Within RPBE, lanthanum monoarsenide (space group P6_3/mmc) (starting prototype: NiAs) (remark: doubtful) is found to have an electronic DOS in a window of about ±0.2 eV centered on the Fermi energy of 0.067 states/eV per atom. Within DFT-r2SCAN, HgSbS2 (space group R-3m) is found to have an electronic DOS in a window of about ±0.2 eV centered on the Fermi energy of 0.480 states/eV per atom and a ⟨vF⟩ of 6.380 10⁵ m/s. In3Sn2 (space group Fmmm) ((001) biaxial strain, ε = +2.4%) was studied in DFT-PBE, where its electronic DOS in a window of about ±0.2 eV centered on the Fermi energy equals 0.506 states/eV per atom. BAlAsSb (space group P3m1) was studied in rSCAN, where its electronic DOS in a window of about ±0.2 eV centered on the Fermi energy equals 0.181 states/eV per atom and its ⟨vF⟩ equals 4.571 10⁵ m/s.